Simulation summary

monoclinic Cd14SnTe16 (#8), (001) surface by r2SCAN+rVV10 (remark: may be polar) -> surface energy 0.44 J/m2
monoclinic cobalt monogermanide (#12), (510) surface, NSP calculation by RPBE -> surface energy 1.31 J/m2
monoclinic Pd2GaSi (#4), (100) surface by r²SCAN -> surface energy 0.91 J/m2
Mg17Ga12 (I-43m), (110) surface by r²SCAN -> surface energy 0.65 J/m2